First-principles data

compound, symmetry, case, theory, relative change in the (11-20) interplanar spacing [%]
wurtzite BeO, "P63mc, no. 186", ε_biax = -0.75% in the (11-20) plane, r²SCAN, 0.354
wurtzite CdS, "P63mc, no. 186", ε_biax = +1% in the (11-20) plane, r²SCAN, -1.123
layered hexagonal MgMoN2, -, ε_biax = +0.8% in the (11-20) plane, r²SCAN, -0.350
hcp Fe, P63/mmc, +1.5% biaxial strain in the (11-20) plane, r²SCAN, -0.858
indium aluminum antimonide InAlSb2, "P3m1, no. 156", ε_biax = +4.5% in the (11-20) plane, r²SCAN, -2.330
CdS3Te2Zn4, "R3m, no. 160", ε_biax = +1.5% in the (11-20) plane, HSE06, -1.160
gallium aluminum arsenide GaAl2As3, "P3m1, no. 156", ε_biax = +0.8% in the (11-20) plane, PBEsol, -0.480
corundum O3V2, "R-3c, no. 167", ε_biax = -1% in the (11-20) plane, PBEsol, 1.036
silver aluminum sulfide AgAlS2, "P3m1, no. 156", ε_biax = -0.75% in the (11-20) plane, PBEsol, 0.647
AlB2-type B2Cr, -, ε_biax = +0.75% in the (11-20) plane, r²SCAN, -0.264
intermetallic MgIr2Sn2, "P-3m1, no. 164", ε_biax = +1.5% in the (11-20) plane, r²SCAN, -1.442
4H-Ge, "P63/mmc, no. 194", ε_biax = +1.2% in the (11-20) plane, r²SCAN, -0.443